PBEsol predicts that Ir on Si's site in diamond cubic Si [Fd-3m] (charge +1) (remark: from a small supercell, whose images affect the defect strongly) has an Ir-Si bond length (4 nearest Si atoms) of 2.32 angstrom and a k<sub>stretch</sub>(Ir–Si) for the 4 nearest Si atoms of 10.3 eV/Å².
PBEsol predicts that Ir on C's site in 4H-SiC [P63mc] (4H polytype, quasi-cubic (k) C site, charge +1) (remark: from a small supercell, whose images affect the defect strongly) has an Ir-Si bond length (3 nearest Si atoms) of 2.19 angstrom, a k<sub>stretch</sub>(Ir–Si) for the 3 nearest Si atoms of 19.9 eV/Å², an Ir–Si distance (4th nearest Si atom) of 2.21 angstrom and a bond-stretching force constant k between Ir and its 4th closest Si atom of 18.0 eV/Å².